First-principles data

orthorhombic ordered MoS$_{0.5}$Se$_{1.5}$ [#25]; HSE06+D3; ρ 6.541 g/cm³; avg. NN distance r$_{NN}$ 2.463 Å; lattice parameter a 3.230 Å; b-axis length 12.96 Å; length of lattice vector c 5.590 Å